| Formula | Symmetry | System | Method | Remark | Result |
|---|---|---|---|---|---|
| a free-standing (011) film of 4 cation layers cut from monoclinic (P21/c) HfO2 | - | bare | r2SCAN+rVV10 | this method missed its lab check | percent change in the distance between cation planes 1 and 2 with respect to the bulk (counting inward from each surface and averaging the two) -21.9 %; percent change in the distance between cation planes 2 and 3 with respect to the bulk (counting inward from each surface and averaging the two) 12.6 % |
| aqueous reaction of [In(OH)3-NH2]⁻, a cluster representing InN in basic solution, with HF2⁻ to cleave the In-N bond | - | microsolvated by 3 extra waters, 1 mol/L etchant, metal binds the entering ligand first | ωB97M-V/SMD//B3LYP-D4 | this method missed its lab check; the change with temperature is unreliable; continuum solvation is poor at so high a charge; the metal has fewer neighbors than in many solids, so may react far more easily than its film; the metal may hold too few waters; ωB97M-V's barriers on metals are below measured ones | Gibbs free energy barrier at 80 °C (largest rise from the reactants or any preceding minimum) 29.5 kJ/mol; per-bond log10 TST rate (rate in s⁻¹) for 1 M etchant at T = 80 °C 8.5 |
| amorphous InGaZnO4 of low density (5.53 g/cm³) | - | O atom (bonded to 1 In and 2 Ga; 2.45 Å from the defect) at an O vacancy (charge 0; the missing O was bonded to 2 Ga and 3 Zn; nearest metals Zn at 1.7 Å, Ga at 1.7 Å, Ga at 2.3 Å, Zn at 2.4 Å and Zn at 2.5 Å) | r2SCAN | not checked against measurements; a learned potential made the glass; with the core hole its sign may differ | O 1s BE shift (initial state only) vs. mean O BE of the defect-free film 0.25 eV; ΔEB(O 1s, initial state) with respect to the same site in the defect-free cell 0.03 eV |
| interstitial H in amorphous In-Ga-Zn oxide (In:Ga:Zn = 4:1:1) | - | 174-atom sample no. 5 | DD-PBE0 + transition-state theory with r2SCAN prefactors | a learned potential made the glass; the activation energy is too high, to judge by measurements | common logarithm of the defect's diffusion coefficient in cm² s⁻¹, charge state +1, 100 °C -19.7; common logarithm of the defect's diffusion coefficient in cm² s⁻¹, charge state +1, 200 °C -16.1; common logarithm of the defect's diffusion coefficient in cm² s⁻¹, charge state +1, 300 °C -13.7; common logarithm of the defect's diffusion coefficient in cm² s⁻¹, charge state +1, 400 °C -11.9 |
| Si(100)-(2×1), with one H on each dimer atom | - | reaction [C4H9O3P]H* + Ru(EtCp)2 → [C4H9O3P]Ru(EtCp)* + EtCpH (Ru(EtCp)2 = bis(ethylcyclopentadienyl)ruthenium) at a full inhibitor layer of butylphosphonic acid (bound by BuPO3H2 + H* → PC4H10O3* + H2; 5.1 per nm²), 1.18 nm² cell | r2SCAN+rVV10 | not checked against measurements; from a constrained structure, not a true saddle | apparent barrier (transition state vs. separated reactants) 6.05 eV; activation energy from the adsorbed state 6.67 eV |
| decomposition of adsorbed MoO2Br to adsorbed MoO2 and adsorbed Br on the silicon-terminated (10-11) face of hexagonal MoSi2 | - | - | harmonic transition-state theory on optB88-vdW//rev-vdW-DF2 | the same calculation in rev-vdW-DF2 missed its lab check on barriers | log10 k_fwd (s⁻¹) at 200 °C 6.1; log10 k_fwd (s⁻¹) at 300 °C 7.2; log10 k_fwd (s⁻¹) at 400 °C 7.9 |
| bond scission of adsorbed Ir(CH2CHCH2)3 that gives Ir(CH2CHCH2)2(CH2CCH2)* and H* on iridium (211) | - | - | harmonic transition-state theory on RPBE//rev-vdW-DF2 | - | log10 k_fwd (s⁻¹) at 200 °C -1.1; log10 k_fwd (s⁻¹) at 300 °C 1.3; log10 k_fwd (s⁻¹) at 400 °C 3.0; log10(k_rev/s⁻¹) at 300 °C, per site at unit coverages -7.3; log10 of the reaction probability per gas-surface collision at 300 °C 0.0 |
| a free-standing (010) film of 6 cation layers cut from polar orthorhombic (Pca21) Hf0.5Zr0.5O2 | - | polar axis c, Hf and Zr in alternate planes, with 1 × (O replaced by NH) on each face per 27 Å² cell | one-shot HSE06 on r2SCAN+rVV10 orbitals and geometries | not checked against measurements; sensitive to the arrangement of H; the k-mesh can miss a band edge | IE (higher-E_vac face) 6.33 eV; IE (lower-E_vac face) 6.29 eV; depth of the conduction band minimum below the higher of the two surface vacuum levels 2.30 eV; electron affinity (EA) on the lower-vacuum-level side 2.26 eV; computed Eg (counting any surface states) 4.03 eV |
| transition state of the gas-phase oxidative addition Rh(hfac)(CO) + NH3 → RhH(hfac)(NH2)(CO) | - | singlet path; hfac: hexafluoroacetylacetonate | ωB97X-D3(BJ) | - | magnitude of the imaginary vibrational frequency 891 cm⁻¹; total Hirshfeld charge of the reactant 1 fragment 0.08 e |
| AlN(10-10), with one OH on each top Al and one H on each top N, after adsorbing 4.3 HF per nm² | - | 0.93 nm^2 surface supercell | r2SCAN+rVV10 | a rebuilt layer, which a real surface needn't reach; the starting surface has a lower form | pre-modification mean Bader charge of surface Al that becomes bonded to 1 added F 2.52 e; final-state mean Bader charge of surface aluminum bonded to 1 added F 2.54 e; mean Al–N back-bond length before modification, for back bonds that stay intact, surface Al bonded to 1 of the added F 1.892 Å; mean Al–N back-bond length after modification, intact back bonds of surface Al bonded to 1 added F 1.908 Å |
| gas-phase reaction e + Ga(SH) → SH⁺ + Ga + 2e | - | - | ωB97M-V//ωB97X-D3(BJ) | not checked against measurements | thermochemical reaction threshold ΔE(0 K) 13.92 eV |
| titanium trialuminide | #139 | interstitial Cl atom (Cl_i), at 1 bar Cl2, assuming no compound formation | PBEsol on rescaled r2SCAN geometries | not checked against measurements | common logarithm of the equilibrium Cl-to-host atom ratio in solid solution at 100 °C -48.8; common logarithm of the equilibrium Cl-to-host atom ratio in solid solution at 400 °C -29.2; common logarithm of the equilibrium Cl-to-host atom ratio in solid solution at 800 °C -20.1 |
| amorphous Ga-Zn oxide (Ga:Zn = 1:1) | - | O atom (bonded to 1 Ga and 2 Zn; 3.03 Å from the defect) at an O vacancy (charge +2; the missing O was bonded to 2 Ga and 2 Zn; nearest metals Ga at 2.5 Å, Zn at 2.6 Å, Zn at 3.0 Å, Ga at 3.1 Å and Zn at 3.1 Å) | LAK on r2SCAN geometries | such values missed their lab check; a learned potential made the glass | ¹⁷O QCC (C_Q) 4.97 MHz |
| HCOOH on non-crystalline Si3N4 with surface densities of 4.3 NH2 and 4.3 NH per nm² | - | undissociated, 0.86 molecules/nm² | r2SCAN+rVV10 | one small patch, and a learned potential made the glass; the surface is metastable, as it has a lower form | substrate deformation energy E_def,sub 0.19 eV; ΔE_def of the adsorbate 0.42 eV; interaction energy of the deformed adsorbate and surface -1.63 eV; nonlocal correlation contribution to the adsorption energy (dispersion) -0.23 eV; ΔZPE_ads 0.00 eV; maximum adsorbate vibrational wavenumber (harmonic approximation) 2908 cm⁻¹ |
| gaseous Rh(NH2) | - | name: amidorhodium | ωB97M-V//ωB97X-D3(BJ) | the singlet is spin-contaminated, so the true gap is probably about twice this | ΔE(triplet → singlet) excluding zero-point energy 0.22 eV |
| N on an interstitial site at the (211) twin boundary in C11b-structured WSi2 | - | one solute per 0.85 nm² of boundary area | PBEsol | not checked against measurements | ΔE_seg for the preferred segregation site, vs an interstitial site in bulk WSi2 (<0 = bound) -1.84 eV |